DFT results

Within r2SCAN, the Ni_Ge defect in hexagonal germanium dioxide (1 out of 9) is found to have a net spin moment of the cell of 4 μB and a largest spin moment on one atom of 2.096 μB.